Computed values

crystal, space group, system, theory, remark, result
clean (111) surface of iridium, -, "surface Ir atom (bonded to 9 Ir, and to Ru of the adsorbate; level with the adsorbate-free surface's top heavy atom; one of 4 alike) beside the adsorbed product of the step Ru(EtCp)2 → Ru(EtCp)* + EtCp*, adsorbed at an areal density of 0.98/nm²", r²SCAN ΔSCF on r²SCAN+rVV10 geometries, "its lab check passed, but had no case like this; the product may have lower forms", "core-level Ir 4f7/2 binding energy (from the Fermi level, calibrated to one measured line) 60.30 eV; core-level Ir 4f7/2 binding-energy shift (relative to the substrate's own line) -0.51 eV; initial-state part of the Ir 4f7/2 shift (relative to the substrate's own line) -0.51 eV; final-state (screening) part of the Ir 4f7/2 shift (relative to the substrate's own line) 0.00 eV"
zinc-blende gallium phosphide, F-43m, "P-on-Ga antisite defect (P_Ga), charge +1, spin 1/2, about C3v symmetry, nucleus: P with 3 Ga at 2.34 to 2.35 Å and 1 P at 2.57 Å, with the most spin", HSE06, -, net spin on the atom (in its Voronoi cell) 0.396 electrons; net s spin on the atom (in its PAW sphere) 0.035 electrons; net p spin on the atom (in its PAW sphere) 0.208 electrons; net d spin on the atom (in its PAW sphere) 0.002 electrons
sphalerite zinc selenide, -, "As replacing Se (As_Se), spin-polarized, total moment 0 μB at charge state +1 and 1 μB at charge state 0", r²SCAN, one charge would lose its carrier to a band; such values missed their lab check, "relaxation energy (charge 0, from the geometry of charge +1) 2.36 eV"
TiB2, P6/mmm, "La migration by the vacancy mechanism, on Ti's site, paired with a vacancy of Ti, rich limits set by the pure elements or spontaneous vacancies, ignoring other compounds", RPBE on r²SCAN geometries, the same calculation in r2SCAN missed its lab check; may not be converged with the cell's size; diffusion in real samples may be far faster, activation energy of diffusion with equilibrium vacancies (Ti-rich) 10.13 eV; activation energy of diffusion with equilibrium vacancies (B-rich) 7.02 eV